Computed values

Pd₂PtZr [P4/mmm, tetragonal] by MACE-MPA-0 (machine-learned potential) → VRH shear modulus G 92.35 GPa, Hill Young's modulus EH 241.4 GPa, c11 327.1 GPa, c12 157.3 GPa, c13 155.9 GPa, c33 287.5 GPa